Computed values

Formula & Space group & Method & ion-clamped dielectric constant & Lowest Γ-point optical vibrational wavenumber [cm⁻¹] & max. Gamma-point phonon frequency (incl. LO/TO splitting) [cm⁻¹] \\
\hline
RbTaO3 & Pm-3m & r²SCAN & 5.16 & -141 & 728 \\